Computed values

formula, space group, functional, volume per atom [Å3/atom]
Ti2IrSi2 (titanium iridium silicide), No. 71, LDA, 14